beta-cristobalite SiO₂ (space group No. 122) (+1.5% shear strain between [110] and [001]) was studied in PBEsol, where its total energy per atom referenced to zero strain equals 0.236 meV atom⁻¹ and its shear stress equals 0.332 GPa.

Rb₂TeS₂ (space group No. 36) (+3% biaxial strain in the (001) plane) was studied in r2SCAN, where its total energy per atom referenced to zero strain equals 6.946 meV atom⁻¹ and its mean in-plane normal stress in the tension-positive convention equals 1.056 GPa.

chalcopyrite CuGaS₂ (space group No. 122) (-3% uniaxial strain along [110], other dimensions held) was studied in PBEsol, where its total energy per atom referenced to zero strain equals 7.905 meV atom⁻¹ and its uniaxial stress (+ tensile, − compressive) equals -4.699 GPa.

MgCdZn₂Se₂S₂ (space group No. 5) (-2.25% biaxial strain in the (001) plane) was studied in r2SCAN, where its total energy per atom referenced to zero strain equals 6.312 meV atom⁻¹ and its mean in-plane normal stress in the tension-positive convention equals -1.940 GPa.

Sc₂SeTe₂ (space group No. 166) (+0.75% shear strain between [1-100] and [11-20]) was studied in r2SCAN+rVV10, where its total energy per atom referenced to zero strain equals 0.163 meV atom⁻¹ and its shear stress equals 0.254 GPa.

Within LDA, Mg2Cd2SSe3 (space group P3m1) (+2% biaxial strain in the (11-20) plane) is found to have a total energy per atom referenced to zero strain of 4.850 meV atom⁻¹ and a mean in-plane normal stress in the tension-positive convention of 1.542 GPa.

barium gallium aluminum selenide (BaGaAlSe₄) (space group No. 125) (+0.75% biaxial strain in the (001) plane) was studied in r2SCAN+D3(BJ)-ATM+SOC, where its total energy per atom referenced to zero strain equals 0.611 meV atom⁻¹ and its mean in-plane normal stress in the tension-positive convention equals 0.452 GPa.

hafnium zirconium titanium oxide (Hf₂ZrTiO₈) (space group No. 35) (-2.4% biaxial strain in the (001) plane) was studied in r2SCAN, where its total energy per atom referenced to zero strain equals 17.04 meV atom⁻¹ and its mean in-plane normal stress in the tension-positive convention equals -9.658 GPa.

Within PET-OMat-S (machine-learned potential), kotulskite (PdTe) (+2.4% uniaxial strain along [1-100]) is found to have a total energy per atom referenced to zero strain of 2.363 meV atom⁻¹ and a uniaxial stress (+ tensile, − compressive) of 1.492 GPa.

AgHg2GaS4 (space group I-42m) (+2% biaxial strain in the (001) plane) was studied in PET-OMat-S (machine-learned potential), where its total energy per atom referenced to zero strain equals 2.865 meV atom⁻¹ and its mean in-plane normal stress in the tension-positive convention equals 0.914 GPa.

WMoPt4 (space group P4/mmm) (+2.4% uniaxial strain along [001]) was studied in TPSS (remark: doubtful), where its total energy per atom referenced to zero strain equals 8.293 meV atom⁻¹.

Within PBEsol, ordered Ge₀.₁₂₅Si₀.₈₇₅ (space group No. 121) (+2% biaxial strain in the (001) plane) is found to have a total energy per atom referenced to zero strain of 8.026 meV atom⁻¹ and a mean in-plane normal stress in the tension-positive convention of 3.092 GPa.

monoclinic InSe (space group No. 12) (+3.38% shear strain between [010] and [100]) was studied in PET-MAD-S 1.6+D3(BJ) (machine-learned potential), where its total energy per atom referenced to zero strain equals 2.380 meV atom⁻¹ and its shear stress equals 0.808 GPa.

Within GFN1-xTB (tight binding), SnGeSi (space group No. 156) (+1% biaxial strain in the (0001) plane) is found to have a total energy per atom referenced to zero strain of 1.704 meV atom⁻¹ and a mean in-plane normal stress in the tension-positive convention of 1.090 GPa.

Within r2SCAN, SnSi3 (space group P-3m1) (+4.5% uniaxial strain along [0001]) is found to have a total energy per atom referenced to zero strain of 24.39 meV atom⁻¹ and a uniaxial stress (+ tensile, − compressive) of 7.150 GPa.

platinum aluminum gallium germanide (Pt₄AlGa₃Ge₄) (space group No. 215) (-1% uniaxial strain along [001]) was studied in CHGNet 0.3.0 (machine-learned potential), where its total energy per atom referenced to zero strain equals -0.030 meV atom⁻¹ and its uniaxial stress (+ tensile, − compressive) equals 0.065 GPa.

Within GFN1-xTB (tight binding), Pd (space group No. 225) (+1.2% uniaxial strain along [110]) is found to have a total energy per atom referenced to zero strain of -0.159 meV atom⁻¹ and a uniaxial stress (+ tensile, − compressive) of 0.200 GPa.

Within CHGNet 0.3.0 (machine-learned potential), tetragonal YC₂ (space group No. 139) (-1% uniaxial strain along [110]) is found to have a total energy per atom referenced to zero strain of 0.600 meV atom⁻¹ and a uniaxial stress (+ tensile, − compressive) of -1.438 GPa.

Within PBEsol, sodium bismuth tantalum oxide (NaBi₂TaO₆) (space group No. 146) (-1.5% biaxial strain in the (10-10) plane) is found to have a total energy per atom referenced to zero strain of 1.746 meV atom⁻¹ and a mean in-plane normal stress in the tension-positive convention of -1.338 GPa.

orthorhombic MgSiN₂ (+0.75% biaxial strain in the (100) plane) was studied in MS-PBEl, where its total energy per atom referenced to zero strain equals 1.151 meV atom⁻¹ and its mean in-plane normal stress in the tension-positive convention equals 2.638 GPa.

Within PBEsol, Mg₄Zn₂S₄TeSe (space group No. 8) (+1.5% shear strain between [001] and [010]) is found to have a total energy per atom referenced to zero strain of 0.260 meV atom⁻¹ and a shear stress of 0.237 GPa.

ordered AlAs₀.₂Sb₀.₈ (space group No. 160) (+1.5% shear strain between [0001] and [11-20]) was studied in MACE-MPA-0 (machine-learned potential), where its total energy per atom referenced to zero strain equals 0.458 meV atom⁻¹ and its shear stress equals 0.342 GPa.

Within r2SCAN, beryllium cadmium oxide (BeCd₂O₃) (space group No. 44) (-1.6% biaxial strain in the (001) plane) is found to have a total energy per atom referenced to zero strain of 2.329 meV atom⁻¹ and a mean in-plane normal stress in the tension-positive convention of -1.931 GPa.

AlSb (space group F-43m) (+0.8% biaxial strain in the (110) plane) was studied in PBEsol, where its total energy per atom referenced to zero strain equals 1.220 meV atom⁻¹ and its mean in-plane normal stress in the tension-positive convention equals 0.856 GPa.